Calculated properties

Crystal & Space group & System & Method & Lowest optical phonon at the zone centre (negative if imaginary) [cm⁻¹] \\
\hline
Mg2PbSiSb4 & I-4 & +1.6% biaxial strain in the (001) plane, other dimensions held & PET-MAD-S 1.6+D3(BJ) (machine-learned potential) & 46.92 \\